DFT (r2SCAN) run on Sn4C3Ge (P-4m2) finished: density of states within about 0.2 eV of the Fermi level = 0.142 states/eV per atom
PW91 run on CsB2C6 (Amm2) finished: density of states within about 0.2 eV of the Fermi level = 0.234 states/eV per atom
r²SCAN+rVV10 run on ZnSiN2 (P-6m2), at 6 GPa finished: density of states within about 0.2 eV of the Fermi level = 0.344 states/eV per atom, mean Fermi velocity = 3.931 10⁵ m/s
DFT-PBE run on NiFe (R-3m), +1.6% biaxial strain in the (0001) plane, other dimensions held finished: density of states within about 0.2 eV of the Fermi level = 0.987 states/eV per atom, mean Fermi velocity = 3.262 10⁵ m/s, spin polarisation near the Fermi level = -66.60 %, largest spin moment on one atom = 2.622 μB, mean in-plane stress, positive in tension = 6.185 GPa; vs lab value: unstrained Fe0.5Ni0.5 (alloy, Fm-3m): ordered moment = 2.54 μB (single crystal, for Fe, 300 K, disordered, neutron scattering)
DFT-PBE run on Y3Si2Br (P-3m1), on the lattice of Y3Si2I finished: density of states within about 0.2 eV of the Fermi level = 0.318 states/eV per atom
DFT-PBE run on Co4HfZrSi4 (Cmmm), -1.5% biaxial strain in the (001) plane (remark: doubtful: the k-mesh, or the interpolation on it, may be too coarse) finished: density of states within about 0.2 eV of the Fermi level = 0.506 states/eV per atom
DFT (r2SCAN) run on TaS2, 2D sheet, on the lattice of TaSe2 finished: density of states within about 0.2 eV of the Fermi level = 0.632 states/eV per atom
WC run on PdPt3GeSi3 (Pm) finished: density of states within about 0.2 eV of the Fermi level = 0.260 states/eV per atom
DFT-PBE run on Fe2PbGeI2, 2D sheet finished: density of states within about 0.2 eV of the Fermi level = 0.814 states/eV per atom, spin polarisation near the Fermi level = -59.30 %, largest spin moment on one atom = 2.800 μB
PW91 run on Si5C3Ge2 (R3m), +1.12% shear strain between [0001] and [1-100] finished: density of states within about 0.2 eV of the Fermi level = 0.228 states/eV per atom
PBE+D3(BJ) run on InSbTe3 (C2/m) finished: density of states within about 0.2 eV of the Fermi level = 0.330 states/eV per atom
DFT-PBE run on CdCo3O4 (P3m1) (remark: not the ground state; doubtful) finished: density of states within about 0.2 eV of the Fermi level = 0.510 states/eV per atom, spin polarisation near the Fermi level = -85.20 %
vdW-DF-cx run on MnFeCo (I4mm), -2% uniaxial strain along [110] (remark: doubtful) finished: density of states within about 0.2 eV of the Fermi level = 1.393 states/eV per atom, mean Fermi velocity = 2.757 10⁵ m/s, spin polarisation near the Fermi level = -20.25 %, largest spin moment on one atom = 1.382 μB, energy relative to the unstrained cell = 3.019 meV/atom, uniaxial stress, positive in tension = -4.483 GPa
LAK run on YAl2Si2 (P-3m1), +2.4% uniaxial strain along [1-100] finished: density of states within about 0.2 eV of the Fermi level = 0.289 states/eV per atom
DFT-PBEsol run on ScAgO3 (Pm-3m), on the lattice of LaAgO3 (remark: doubtful) finished: density of states within about 0.2 eV of the Fermi level = 0.258 states/eV per atom
DFT-PBE run on Si5C (P3m1) finished: density of states within about 0.2 eV of the Fermi level = 0.079 states/eV per atom
WC run on CuTe (F-43m) finished: density of states within about 0.2 eV of the Fermi level = 0.719 states/eV per atom, mean Fermi velocity = 6.425 10⁵ m/s
DFT-PBEsol run on Zr3Cu (Pm-3m), -1.5% uniaxial strain along [111], other dimensions held finished: density of states within about 0.2 eV of the Fermi level = 1.184 states/eV per atom, mean Fermi velocity = 3.077 10⁵ m/s, energy relative to the unstrained cell = 2.167 meV/atom, uniaxial stress, positive in tension = -2.314 GPa
DFT-PBE run on Ag3In3GaSb (Pm), on the lattice of Ag3In3SnSb finished: density of states within about 0.2 eV of the Fermi level = 0.382 states/eV per atom
DFT-PBE run on Cu2ZnSiO4 (P-3m1) finished: density of states within about 0.2 eV of the Fermi level = 0.388 states/eV per atom
DFT-PBE run on Fe3Ni2 (P4/mmm), -1.2% biaxial strain in the (001) plane finished: density of states within about 0.2 eV of the Fermi level = 0.678 states/eV per atom, spin polarisation near the Fermi level = -27.47 %, largest spin moment on one atom = 2.584 μB, energy relative to the unstrained cell = 2.155 meV/atom, mean in-plane stress, positive in tension = -2.541 GPa; vs lab value: unstrained Fe0.6Ni0.4 (alloy, Fm-3m): ordered moment = 2.44 μB (polycrystal, for Fe, 298 K, disordered, neutron scattering)
DFT-PBEsol run on Hf2Ge2PI (P4mm) (remark: doubtful) finished: density of states within about 0.2 eV of the Fermi level = 0.225 states/eV per atom
DFT (r2SCAN) run on TiNbRu2 (P4/mmm), -2.25% uniaxial strain along [110] finished: density of states within about 0.2 eV of the Fermi level = 0.727 states/eV per atom, mean Fermi velocity = 3.760 10⁵ m/s, energy relative to the unstrained cell = 6.035 meV/atom, uniaxial stress, positive in tension = -5.348 GPa
PBE+SOC run on HgTi3 (Pm-3m) finished: density of states within about 0.2 eV of the Fermi level = 1.241 states/eV per atom
DFT-PBE run on ZnSiSb2 (R3m) finished: density of states within about 0.2 eV of the Fermi level = 0.225 states/eV per atom, mean Fermi velocity = 4.490 10⁵ m/s, shear modulus (Hill average) = 17.89 GPa, Young's modulus (Hill average) = 47.55 GPa, elastic constant C11 = 71.85 GPa, elastic constant C12 = 46.93 GPa
SCAN run on HfNiGeSi (Pm), +1.2% biaxial strain in the (001) plane finished: density of states within about 0.2 eV of the Fermi level = 0.496 states/eV per atom
AM05 run on BaSrO2 (R-3m) finished: density of states within about 0.2 eV of the Fermi level = 0.703 states/eV per atom, mean Fermi velocity = 1.784 10⁵ m/s
DFT (r2SCAN) run on Ni4GeSi (P-6m2) finished: density of states within about 0.2 eV of the Fermi level = 0.578 states/eV per atom
DFT-PBE run on CoPd2Ni (P4/mmm), -1.5% biaxial strain in the (110) plane finished: density of states within about 0.2 eV of the Fermi level = 1.493 states/eV per atom, spin polarisation near the Fermi level = -80.89 %, largest spin moment on one atom = 1.951 μB, energy relative to the unstrained cell = 5.511 meV/atom, mean in-plane stress, positive in tension = -4.471 GPa
PBE+D4 run on NaTl (Fd-3m), +1% biaxial strain in the (110) plane finished: density of states within about 0.2 eV of the Fermi level = 0.402 states/eV per atom, mean Fermi velocity = 6.767 10⁵ m/s, energy relative to the unstrained cell = 0.701 meV/atom, mean in-plane stress, positive in tension = 0.375 GPa
DFT-PBE run on Ir2GeSi (Pmn21) finished: density of states within about 0.2 eV of the Fermi level = 0.507 states/eV per atom
r²SCAN+rVV10 run on B2 ScAg finished: density of states within about 0.2 eV of the Fermi level = 0.718 states/eV per atom